Computed values

At the MS-B86bl level, TlCoCl₃ (space group P6₃/mmc) (all spins aligned parallel) shows a V/N of 26.7 A^3/atom.
According to r2SCAN+rVV10, Li₁₄Mn₂O₉ (space group P-3) (+2% (0001) biaxial strain) has a V/N of 9.4 A^3/atom.
At the B1WC level, K₂PbCd₂Te₄ (space group C2/m) (uniaxial [100] strain of +2%) shows a calculated smallest valence-to-conduction band gap at the same k-point of 1.965 eV.
At the PET-OMat-S (machine-learned potential) level, Fe₂Ru₉Cu (space group P4/mmm) (remark: without LO-TO splitting) shows a top zone-centre optical mode of 238 cm-1.
At the LDA (VWN) level, Cs₄Mg₂SnSi (space group Amm2) (remark: doubtful: the gap is so narrow that the bands may be crossed or inverted) shows a calculated smallest valence-to-conduction band gap at the same k-point of 0.139 eV.
According to EAM (force field), Co₄PdCu (space group P-6) (remark: without LO-TO splitting) has a top zone-centre optical mode of 291 cm-1.
At the r2SCAN level, U₄Ir₄TlIn (space group P4/m) (+0.75% (001) biaxial strain) (remark: doubtful) shows a V/N of 21.4 A^3/atom.
At the HSE06 level, Cs₂GeClBr₃ (space group Immm) shows an effective mass of electrons of 0.21 m0.
According to EAM (force field), TaMo₈ (space group I4/mmm) has a V/N of 15.8 A^3/atom.
According to PBEsol, U₂Mn (space group P6/mmm) has a bulk modulus of 185 GPa.
According to PET-OMat-S (machine-learned potential), Pb2CaNBi (space group P4/mmm) has a min. optical phonon freq. at Γ (imag. as negative) of -213.4 cm-1.
At the r2SCAN+D4 level, C₆H₆In₂Cl₂Se₄ (space group P-1) (1 GPa) shows an effective mass of electrons of 1.00 m0.
At the PBEsol level, CoCu (space group P4/nmm) (10 GPa) shows a magnetic moment of 0.72 μB/atom.
According to PET-OMat-S+D3(BJ) (machine-learned potential), C₁₀H₁₂N₂O₈S₂ (space group P-1) (+2% (001) biaxial strain) has an energy relative to the unstrained structure of 0.192 meV/atom and a ⟨σ∥⟩ (tension positive) of 0.082 GPa.
At the r2SCAN level, Cs₃TaSe₃Te (space group Cmc2₁) shows an E_f of -1.29 eV/atom.
At the PBEsol level, LaCoInGaBi (space group P1) shows a density of states N(E) averaged over approximately EF ± 0.4 eV of 0.400 states/eV per atom and an energy relative to the Pmmm ordering of 68.63 meV/atom.
According to BLYP, LaPdAl₅ (space group P4/mmm) has an elastic modulus C33 of 128.0 GPa, an elastic modulus C44 of 30.43 GPa, a νH of 0.231, a longitudinal wave velocity of the polycrystalline aggregate of 5.107 km s⁻¹, a transverse wave speed cT in a polycrystalline solid of 3.022 km s⁻¹ and a θD from the mean sound velocity of 359.2 K.
At the SevenNet-l3i5 (machine-learned potential) level, Ca₂ZnIn₂ (space group C2/m) shows a min. optical phonon freq. at Γ (imag. as negative) of 45.52 cm-1.
According to AM05, TiMo₇ (space group Cmmm) has a density of states N(E) averaged over approximately EF ± 0.2 eV of 0.713 states/eV per atom.
According to HSE12s, cubic perovskite SrFeO₃ (space group Pm-3m) (all spins aligned parallel) has a maximum site-projected spin moment of 3.894 μB. As measured, SrFeO3 (perovskite, Pm-3m) has an ordered moment of 2.7 μB (for Fe, 77 K, helical spin structure).
At the LDA level, SrSiO₃ (space group Pm-3m) (-1% (001) biaxial strain) shows a calculated E_gap of 3.31 eV.
According to PET-OMat-S (machine-learned potential), Cr3NiP4 (space group Cc) has a V/N of 12.4 A^3/atom.
According to mBEEF, Ni8Ag (space group I4/mmm) (remark: doubtful: it includes the strain energy of another functional's geometry) has an E_f of 0.11 eV/atom.
At the PBEsol level, PbZn₃SSe₃ (space group Pmm2) (uniaxial [010] strain of +1%) (remark: doubtful) shows a directionally averaged hole effective mass (harmonic mean) of 0.451 m0.
According to LDA, Ti₂VSSe₅ (space group P3m1) has a magnetic moment of 0.11 μB/atom.
According to r2SCAN, Ni6ZnIn (space group P-6m2) (spins ferromagnetic) has a V/N of 11.9 A^3/atom.
At the HSE06 level, WAlO4 (space group C2/m) shows a calculated E_gap of 2.34 eV.
At the HSE06 level, La₂InTe (space group R-3m) shows a bulk modulus of 50 GPa.
According to PBEsol, La₆TiNbBi₁₀ (space group P-31m) (+0.5% (0001) biaxial strain) has a density of states N(E) averaged over approximately EF ± 0.4 eV of 0.580 states/eV per atom and a ⟨σ∥⟩ (tension positive) of 0.469 GPa.
According to PBEsol, Hf₂TiPd₂Ni₂Sb₄ (space group Pm) has a density of states N(E) averaged over approximately EF ± 0.4 eV of 0.418 states/eV per atom.
According to MACE-MPA-0 (machine-learned potential), Zr₅Cu₃ (space group P4/mmm) (+1.5% (001) biaxial strain) has a V/N of 19.2 A^3/atom.
According to PET-OMat-S (machine-learned potential), Ni7Mg (space group Fm-3m) (+0.5% biaxial strain in the (001) plane) has an energy relative to the unstrained structure of 0.337 meV/atom and a ⟨σ∥⟩ (tension positive) of 0.940 GPa.